Simulation summary

LC-ωPBE-D3(BJ)/SMD//B3LYP-D4 with no outer waters and a literature proton hydration energy run on the aqueous equilibrium [Sn(OH)4(H2O)2] + NO3⁻ + H⁺ ⇌ [Sn(NO3)(OH)3(H2O)2] + H2O, ligand, in any protonation state: nitrate (remark: not checked against measurements, and ωB97M-V/SMD's mean absolute error on binding constants is 8.1 log units) finished: log10 of the equilibrium constant at 25 °C = 1.8